polar orthorhombic (Pca21) ZrO2 with Ge on 6.25% of the cation sites, (001) film at -3% biaxial strain, one quasi-random Zr30Ge2O64 cell, uniform polarization reversal through the tetragonal structure by r2SCAN+rVV10 (remark: this method missed its lab check; real films switch at far lower fields) -> intrinsic coercive field from max. dE/dP along the path, forward switching 9.2 MV/cm, intrinsic Ec from the steepest slope of the path (backward) 9.6 MV/cm
Al-substituted polar orthorhombic ZrO2 with Al on 6.25% of cation sites and 1.56% of the O sites vacant to compensate it, -1% biaxially strained (111) film, disorder represented by a single Zr30Al2O63 SQS, concerted polarization flip via Pbcm as the oxygens pass between cations from one side of their plane to the other by r2SCAN+rVV10 (remark: this method missed its lab check; the polar phase is strongly distorted; real films switch at far lower fields) -> intrinsic coercive field from max. dE/dP along the path, forward switching 15.8 MV/cm, intrinsic Ec from the steepest slope of the path (backward) 12.5 MV/cm
Ce-doped polar orthorhombic Hf0.5Zr0.5O2 (Pca2₁) with Ce on 6.25% of cation sites, film orientation (111), biaxial strain -2%, one Hf15Zr15Ce2O64 SQS, switching path: uniform, polar ↔ spacer layer swap by r2SCAN (remark: the same calculation in r2SCAN+rVV10 missed its lab check; real films switch at far lower fields) -> intrinsic coercive field from max. dE/dP along the path, forward switching 8.3 MV/cm, intrinsic Ec from the steepest slope of the path (backward) 7.7 MV/cm
polar orthorhombic (Pca21) HfO2 with La on 6.25% of the cation sites, Gd on 6.25% of the cation sites and compensating vacancies on 3.12% of the O sites, stress-free, one quasi-random Hf28La2Gd2O62 cell, uniform polarization reversal through the tetragonal structure by PBEsol (remark: the same calculation in r2SCAN+rVV10 missed its lab check; includes an atom's hop to another site; real films switch at far lower fields) -> intrinsic coercive field from max. dE/dP along the path, forward switching 8.9 MV/cm, intrinsic Ec from the steepest slope of the path (backward) 8.2 MV/cm
polar o-phase of ZrO2 (Pca2_1) with Si substituting 6.25% of the cations and 1.56% of the O sites left vacant without charge compensation, zero stress, single Zr30Si2O63 SQS cell, homogeneous polarization switching with polar and spacer layers interchanged by r2SCAN (remark: the same calculation in r2SCAN+rVV10 missed its lab check; real films switch at far lower fields) -> intrinsic coercive field from max. dE/dP along the path, forward switching 24.0 MV/cm, intrinsic Ec from the steepest slope of the path (backward) 5.4 MV/cm
wurtzite-type GaN containing Ti at 12.5% of cation sites and charge-balancing cation vacancies at 4.17% of cation sites, σ = 0, Ga40Ti6N48 SQS (one configuration), homogeneous P reversal, wurtzite → h-BN-like → inverted wurtzite by r2SCAN (remark: the same calculation in r2SCAN+rVV10 missed its lab check; real films switch at far lower fields) -> intrinsic coercive field from max. dE/dP along the path, forward switching 31.2 MV/cm, intrinsic Ec from the steepest slope of the path (backward) 28.3 MV/cm
Ca-substituted polar orthorhombic HfO2 with Ca on 3.12% of cation sites and 1.56% of the O sites vacant to compensate it, film orientation (111), biaxial strain +2%, one Hf31CaO63 SQS, switching path: uniform, polar ↔ spacer layer swap by PBEsol (remark: the same calculation in r2SCAN+rVV10 missed its lab check; another path to the same state is lower; real films switch at far lower fields) -> intrinsic coercive field from max. dE/dP along the path, forward switching 14.5 MV/cm, intrinsic Ec from the steepest slope of the path (backward) 13.1 MV/cm
w-Al0.75Sc0.25N with Mg at 6.25% of the metal sites and charge-balancing vacancies at 2.08% of the N sites, σ = 0, Al33Sc12Mg3N47 SQS (one configuration), homogeneous P reversal, wurtzite → h-BN-like → inverted wurtzite by PBEsol (remark: the same calculation in r2SCAN+rVV10 missed its lab check; real films switch at far lower fields) -> intrinsic coercive field from max. dE/dP along the path, forward switching 11.7 MV/cm, intrinsic Ec from the steepest slope of the path (backward) 9.1 MV/cm
Ce-doped polar orthorhombic HfO2 (Pca2₁) with Ce on 6.25% of cation sites, film orientation (001), biaxial strain +2%, one Hf30Ce2O64 SQS, switching path: uniform, polar ↔ spacer layer swap by LDA (remark: the same calculation in r2SCAN+rVV10 missed its lab check; real films switch at far lower fields) -> intrinsic coercive field from max. dE/dP along the path, forward switching 23.2 MV/cm, intrinsic Ec from the steepest slope of the path (backward) 23.6 MV/cm
Ce-doped polar orthorhombic ZrO2 (Pca2₁) with Ce on 6.25% of cation sites, film orientation (111), biaxial strain 0%, one Zr30Ce2O64 SQS, switching path: uniform, polar ↔ spacer layer swap by PBEsol (remark: the same calculation in r2SCAN+rVV10 missed its lab check; real films switch at far lower fields) -> intrinsic coercive field from max. dE/dP along the path, forward switching 8.6 MV/cm, intrinsic Ec from the steepest slope of the path (backward) 8.6 MV/cm
polar orthorhombic (Pca21) ZrO2 with Y on 6.25% of the cation sites and compensating vacancies on 1.56% of the O sites, (001) film at +1% biaxial strain, one quasi-random Zr30Y2O63 cell, uniform polarization reversal with oxygen crossing the cation planes, through Pbcm by r2SCAN+rVV10 (remark: this method missed its lab check; real films switch at far lower fields) -> intrinsic coercive field from max. dE/dP along the path, forward switching 15.1 MV/cm, intrinsic Ec from the steepest slope of the path (backward) 14.1 MV/cm
Y-substituted polar orthorhombic Hf0.5Zr0.5O2 with Y on 6.25% of cation sites and 1.56% of the O sites vacant to compensate it, (111) layer under equibiaxial strain of -1%, one Hf15Zr15Y2O63 special quasi-random cell, domain-wall-free polarization reversal through the tetragonal phase by r2SCAN (remark: the same calculation in r2SCAN+rVV10 missed its lab check; probably an upper bound; real films switch at far lower fields) -> intrinsic coercive field from max. dE/dP along the path, forward switching 10.2 MV/cm, intrinsic Ec from the steepest slope of the path (backward) 8.4 MV/cm